First-principles data

V6Cu3Ag (#38), (100)-plane biaxial strain: -2%; PBEsol; computed band gap: 0.00 eV
La4CoPdN4 (Cmmm); HSE06; computed band gap: 0.00 eV
NiS2 (#164); HSE06+D3(BJ); computed band gap: 0.00 eV; vs expt.: NiS2 (vaesite, Pa-3): band gap 0.3 eV (300 K, approximate value)
Zn2OCl2 (#70), +1.5% uniaxial deformation along [001], cell otherwise fixed; r2SCAN0; computed band gap: 4.95 eV
RbTaP2O8 (#12); PBEsol; computed band gap: 3.40 eV
Cs4Ag4Tl4BiSb3 (#160); PBEsol; computed band gap: 0.00 eV
YScGa2N4 (I-4m2); LDA; computed band gap: 1.40 eV
In2Ga3N4Sb (#160); HSE06; computed band gap: 0.00 eV
Au2CdSiSe4 (#31); HSE06; computed band gap: 1.75 eV
BaCa4Te3Se2 (#8); HSE06; computed band gap: 2.35 eV
ZrNbGe (#129); HSE12; computed band gap: 0.00 eV
LuFe2CoC (#123); r2SCAN; computed band gap: 0.00 eV